{"compound": "tetragonal AgCuB2Se4", "space_group": "I-4, tetragonal", "method": "HSEsol", "formation energy [eV per atom]": -0.20}
{"compound": "tetragonal Ta3Mn8Al5", "space_group": "I4/mmm, tetragonal", "method": "r2SCAN", "formation energy [eV per atom]": -0.24}
{"compound": "cubic MnFe2P", "space_group": "Fm-3m, cubic", "method": "PBE", "formation energy [eV per atom]": -0.24}
{"compound": "Bi2Sn2Se2S3", "space_group": "Pnma", "method": "r2SCAN+rVV10", "formation energy [eV per atom]": -0.45}